Computed values

- Sr2Sn2SeS3 [Cm]: PET-OMAD-S (machine-learned potential) formation energy from the elements -1.33 eV/atom